Formula & Space group & Theory & Remark & Highest optical phonon frequency at Γ [1/cm] \\
\hline
Hf8W & I4/mmm, #139 & PBEsol & without LO-TO splitting & 143 \\